With DFT (r2SCAN), we obtain for ordered Sr₀.₈Ca₀.₂MnO₃ (space group #10) a largest local magnetic moment (spin contribution) of 2.790 μB.
With DFT-PBE, we obtain for Co₄La₁₁Ge₆ (space group #12) a largest local magnetic moment (spin contribution) of 0.970 μB.
With DFT-PBEsol, we obtain for layered perovskite MnRb₂F₄ (+1.5% biaxial strain in the (001) plane) a largest local magnetic moment (spin contribution) of 4.491 μB, a strain energy of 1.311 meV/atom and an average in-plane stress (tensile positive) of 1.072 GPa.
Calculations on HfTiVN3 (space group C2/c) with DFT-PBE (remark: doubtful) yield a largest local magnetic moment (spin contribution) of 0.655 μB.